DFT results

Cd3TeS2 (Cc) by DFT-r2SCAN → formation energy -0.71 eV per atom
Zr2O (P-3m1) by anisotropic Eliashberg theory in r2SCAN → superconducting temperature by anisotropic Eliashberg theory in r2SCAN, with any correction for spin-orbit coupling 0.2 K